DFT results

At the PBE level, Pb2ZrSnO6 (space group P4mm, no. 99) shows an electron effective mass of 0.35 electron masses.